Formula & Space group & Theory & Electron effective mass m* [m0] \\
\hline
barium lead sulfide (BaPb$_{2}$S$_{3}$) & I4/mmm & r²SCAN+rVV10 & 0.28 \\